Computed values

otherwise Cl-terminated Ge(001)-(2×1), reaction GeCl4(g) → GeCl3* + Cl* (dissociative adsorption) at the two atoms of one dimer (bare Ge and bare Ge), surface supercell of 2.56 nm² by r2SCAN+rVV10 → difference in zero-point energy between the transition state and the adsorbed state -0.01 eV, ZPE(TS) − ZPE(separated reactants) 0.01 eV, ZPE correction to the adsorption energy of the unreacted adsorbed state 0.02 eV, zero-point energy correction to the reaction energy from the separated reactants to the product 0.03 eV
amorphous In-Ga oxide (In:Ga = 1:1), O atom (of a hydroxyl; neighbours Ga at 1.92 Å (which has 4 O), Ga at 1.98 Å (4 O); H at 0.977 Å; 0.98 Å from the defect) at interstitial H (charge +1; as a hydroxyl; nearest metals Ga at 2.4 Å, Ga at 2.5 Å, Ga at 2.5 Å, Ga at 2.6 Å and In at 3.2 Å) by r2SCAN with half a core hole (remark: such values missed their lab check; a learned potential made the glass) → O K-edge absorption onset shift relative to the same atom without the defect 1.64 eV, shift of the intensity-weighted mean energy of the O K-edge absorption vs. the same atom with the defect absent 1.25 eV
the gas-phase oxygen transfer CuI + N2O → CuOI + N2 by ωB97M-V//ωB97X-D3(BJ) (remark: this method missed its lab check on activation energies; spin-contaminated; a lower saddle may exist; a far lower saddle may exist) → enthalpic barrier at 298 K from infinitely separated reactants along the singlet reaction path 111.8 kJ/mol
amorphous Ga-Zn mixed oxide with a molar Ga-to-Zn ratio of 2:1, Zn atom (bonded to 4 O at 1.98 to 2.02 Å), quenched structure 7, no defects by r2SCAN (remark: such values missed their lab check; a learned potential made the glass) → zinc-67 quadrupolar coupling C_Q 11.5 MHz, EFG tensor asymmetry 0.48
gaseous RhCp(NCMe), name: (acetonitrile)(cyclopentadienyl)rhodium by PBE0-D3(BJ)//ωB97X-D3(BJ) (remark: not checked against measurements; the ion may have a lower form) → adiabatic electron affinity (EA_a) 1.10 eV
non-crystalline SiO$_2$ layer over a non-crystalline InGaZnO$_4$ underlayer, added O atom (bonded to 1 Zn at 1.88 Å, 1 Ga at 1.90 Å and 1 In at 2.01 Å; 1.8 Å into the amorphous InGaZnO4 from the interface) at interstitial O (charge -2; 1.8 Å into the amorphous InGaZnO4 from the interface) in a stack by r2SCAN ΔSCF on HSE06 geometries (remark: atoms' shifts narrowly missed their lab check; one small model of the interface; includes a wider rearrangement of the stack) → O 1s core-level shift with respect to the mean binding energy in the interior of a-InGaZnO$_4$ without the defect -1.27 eV
second transition state in the aqueous cleavage of the Si-O bond of Si(OH)2-O in the ring Si(OH)2O(SiH2O)3 (a cluster model of SiO2) by H2F3⁻, 3 further explicit waters, etchant at 1 mol/L, associative path; at this point: Si-O breaks and H transfer by ωB97M-V/SMD//B3LYP-D4 → WBI of the Si–O bond to the leaving group 0.36, net atomic charge of the silicon centre from intrinsic atomic orbitals 1.92 e, IAO atomic charge on the departing O atom -0.92 e
β-N$_4$Si$_3$, (Al$_\text{Si}$–O$_\text{N}$) defect complex, 3-coordinate N site, mean N–Si bond length 1.73 Å, spin-only moments 0 μB (charge 0) and 1 μB (charge -1) by HSE06 (remark: one charge is never the lowest (negative U); one vibration describes it poorly; such barriers missed their lab check, and real ones can be far lower) → hole capture barrier E$_b$ (classical, CCD, initial charge state q = -1) 1.27 eV
freestanding (001)-oriented antipolar Pbca HfO$_2$ thin film with a thickness of 6 cation layers, indices referred to a 10.0 × 5.2 × 5.0 Å cell, clean surfaces, 2 Al substituting for Hf and 1 O vacancy per 52 Å² surface cell, dopants in the top cation layer by one-shot HSE06 on r2SCAN+rVV10 orbitals and geometries (remark: not checked against measurements; the k-mesh can miss a band edge) → ionisation energy at the face closer to the dopants 6.97 eV, ionization energy I of the face farther from the dopants 7.85 eV, electron affinity of the surface near the dopants 1.95 eV, far-side electron affinity 2.83 eV, theoretical bandgap energy (counting any surface states) 5.0 eV
amorphous Ru35W65, melt-quenched by PBEsol (remark: one sample is partly crystalline; a learned potential made the glass) → shortest Ru–Ru nearest-neighbor distance 2.43 Å, shortest Ru–W distance 2.40 Å, shortest W–W nearest-neighbor distance 2.44 Å
low-density a-InGaZnO$_4$ (ρ = 5.24 g/cm³), O atom (bonded to 3 In; 3.69 Å from the defect) at interstitial H (charge +1; as a hydroxyl; nearest metals Zn at 2.5 Å, In at 2.7 Å, Zn at 3.0 Å, Zn at 3.1 Å and Ga at 3.4 Å) by LAK on r2SCAN geometries (remark: such values missed their lab check; a learned potential made the glass; includes a lasting rearrangement of the glass) → C_Q (e²qQ/h) of ¹⁷O 5.43 MHz
ordered Hf$_{0.5}$Zr$_{0.5}$O$_2$ (Pc), (N$_\text{O}$–Y$_\text{Zr}$) defect complex, polar orthorhombic phase, Hf and Zr in alternate (001) planes, charge +1, spin 1/2, on the O site with 2 Hf and 1 Zr at a mean 2.11 Å, about C1 symmetry, nucleus: O with 1 N at 1.36 Å, 1 Hf at 2.10 Å and 1 Zr at 2.26 Å, 1.36 Å from the atom with the most spin by DD-PBE0 on HSE06 geometries → a$_{iso}$(¹⁷O) -20.2 MHz, anisotropic ¹⁷O hyperfine coupling constant b (A∥ = a + 2b) -40.3 MHz, C$_Q$(¹⁷O) -10.5 MHz, N↑ − N↓ in the atom's Voronoi cell 0.226 electrons